Calculations on zirconium substituting for gallium in GaAs (total spin moment of 0 μB in the +1 charge state and 1 μB in the 0 charge state) with r2SCAN + one-dimensional multiphonon theory with HSE06 coupling (remark: from an extrapolated curve; other routes probably dominate; depends on where the coupling is taken; such values missed their lab check badly, and real capture can be far faster) yield a direct nonradiative multiphonon electron capture cross section at room temperature, initial charge state +1 of 6.4e-21 cm².

With HISS + one-dimensional multiphonon theory with HSE06 coupling, we obtain for a silicon vacancy defect complexed with phosphorus substituting for silicon in 4H-SiC (h and k Si sites, moment 2 μB for q = +1 and 3 μB for q = 0, metastable structure for q = +1) (remark: the same atoms are lower as another defect; may be a broken-symmetry spin state; the spin is unsure; such values missed their lab check badly, and real capture can be far faster) a direct MPE hole capture cross section at room temperature (initial charge 0) of 4.8e-18 cm².

With HSE06 + one-dimensional multiphonon theory, we obtain for hafnium substituting for gallium in GaP (total spin moment of 0 μB in the +1 charge state and 1 μB in the 0 charge state) (remark: from an extrapolated curve; other routes probably dominate; such values missed their lab check badly, and real capture can be far faster) a direct nonradiative multiphonon electron capture cross section at room temperature, initial charge state +1 of 1.1e-22 cm², a direct nonradiative multiphonon electron capture cross section at T = 150 K, initial charge state +1 of 3.9e-24 cm², a direct nonradiative multiphonon electron capture cross section at T = 450 K, initial charge state +1 of 2.3e-21 cm², an electron capture coefficient Cn at room temperature by direct multiphonon capture, initial charge state +1 of 2.1e-15 cm³/s and an activation energy of the electron capture cross-section near 300 K, charge state +1 of 0.18 eV.

Calculations on hydrogen at an interstitial site complexed with carbon substituting for oxygen in monoclinic Ga₂O₃ (O site surrounded by 3 Ga atoms averaging 1.91 Å away, m_tot(q = +2) = 1 μB, m_tot(q = +1) = 0 μB, q = +1 not in its ground-state configuration) with HSE06 + one-dimensional multiphonon theory (remark: it has rearranged away from the named sites; one charge is never the lowest (negative U); the host also self-traps holes; the repulsion is overstated; depends on where the coupling is taken; such values missed their lab check badly, and real capture can be far faster) yield a direct MPE hole capture cross section at room temperature (initial charge +1) of 3.8e-19 cm², a direct MPE hole capture cross section at 150 K (initial charge +1) of 1.1e-20 cm², a direct MPE hole capture cross section at 450 K (initial charge +1) of 2.3e-18 cm², a direct multiphonon rate coefficient for hole capture at room temperature into the defect with initial charge q = +1 of 2.3e-12 cm³/s and an activation energy of the hole capture cross section near 300 K for charge state +1 of 0.12 eV.

Calculations on nitrogen substituting for oxygen in monoclinic ZrO₂ [P2₁/c] (O site surrounded by 3 Zr atoms averaging 2.09 Å away, m_tot(q = 0) = 1 μB, m_tot(q = -1) = 0 μB, q = -1 not in its ground-state configuration) with r2SCAN + one-dimensional multiphonon theory with HSE06 coupling (remark: one charge is never the lowest (negative U); other routes probably dominate; such values missed their lab check badly, and real capture can be far faster) yield a direct nonradiative multiphonon electron capture cross section at room temperature, initial charge state 0 of 3.2e-23 cm².

With HSE06 + one-dimensional multiphonon theory, we obtain for chromium substituting for lanthanum in hexagonal La₂O₃ (total spin moment of 2 μB in the +1 charge state and 3 μB in the 0 charge state) (remark: the host also self-traps holes; from an extrapolated curve; such values missed their lab check badly, and real capture can be far faster) a direct MPE hole capture cross section at room temperature (initial charge 0) of 4.4e-19 cm², a direct MPE hole capture cross section at 150 K (initial charge 0) of 7.8e-20 cm², a direct MPE hole capture cross section at 450 K (initial charge 0) of 1.9e-18 cm², a direct multiphonon rate coefficient for hole capture at room temperature into the defect with initial charge q = 0 of 3.4e-12 cm³/s and an activation energy of the hole capture cross section near 300 K for charge state 0 of 0.09 eV.

With HISS + one-dimensional multiphonon theory with HSE06 coupling, we obtain for Au on Mg's site in MgO [Fm-3m] (net spin 1 μB at charge 0 and 0 μB at charge -1) (remark: depends on where the coupling is taken; such values missed their lab check badly, and real capture can be far faster) a direct nonradiative multiphonon electron capture cross section at room temperature, initial charge state 0 of 5.1e-22 cm².

With DD-r2SCAN + one-dimensional multiphonon theory with HSE06 coupling, we obtain for Cr on Sn's site in rutile SnO2 [P42/mnm] (net spin 2 μB at charge +2 and 1 μB at charge +1) (remark: the spin is unsure; such values missed their lab check badly, and real capture can be far faster) a direct MPE hole capture cross section at room temperature (initial charge +1) of 1.4e-17 cm².